DFT results

| compound | space group | theory | result |
|---|---|---|---|
| USnCl6 | P-31c | HSE06 hybrid DFT | largest absolute integrated magnetization in any U atomic sphere 1.88 Bohr magnetons |
| Cu₂AgTlF₈ | No. 97 | HSE06 hybrid DFT | largest absolute integrated magnetization in any Cu atomic sphere 0.81 Bohr magnetons |
| CuAcKO₃ | No. 12 | HSE06 hybrid DFT | largest absolute integrated magnetization in any Cu atomic sphere 0.63 Bohr magnetons |
| FeTlRbCl₄ | No. 2 | HSE06 hybrid DFT | largest absolute integrated magnetization in any Fe atomic sphere 3.46 Bohr magnetons |
| Nb₂MnSr₃O₉ | No. 164 | HSE06 hybrid DFT | largest absolute integrated magnetization in any Mn atomic sphere 4.16 Bohr magnetons |
| Cr₂PdO₆ | No. 58 | HSE06 hybrid DFT | largest absolute integrated magnetization in any Cr atomic sphere 1.73 Bohr magnetons |
| Cu₂AgCl₆ | No. 2 | HSE06 hybrid DFT | largest absolute integrated magnetization in any Cu atomic sphere 0.66 Bohr magnetons; largest absolute integrated magnetization in any Ag atomic sphere 0.40 Bohr magnetons; largest absolute integrated magnetization in any Cl atomic sphere 0.19 Bohr magnetons |
| MnGa2Cl8 | Pc | HSE06 hybrid DFT | largest absolute integrated magnetization in any Mn atomic sphere 4.50 Bohr magnetons |